According to DFT (PBEsol), the Mg_{In} defect in InAl5As6 [C2, No. 5] (on 1 of 4 sublattice sites) has a ΔE_sub of 0.22 eV.
At the DFT (PBEsol) level, L12 NbRu3 shows an average DOS within approximately ±0.4 eV of the Fermi level of 1.092 states/eV per atom.